[r²SCAN] Pt3Cu2In (Cmmm): average Bader charge of Pt = -0.57 e, average Bader charge of Cu = 0.37 e, average Bader charge of In = 0.96 e
[r²SCAN] Li3HoSb2 (P-3m1): average Bader charge of Li = 0.86 e, average Bader charge of Ho = 1.67 e, average Bader charge of Sb = -2.12 e
[r2SCAN+U+rVV10] RbMgMnBr5 (C2/c): average Bader charge of Rb = 0.86 e, average Bader charge of Mg = 1.72 e, average Bader charge of Mn = 1.32 e, average Bader charge of Br = -0.78 e
[r²SCAN] potassium hexafluoroplumbate(IV) (P-3m1): average Bader charge of K = 0.91 e, average Bader charge of Pb = 2.47 e, average Bader charge of F = -0.72 e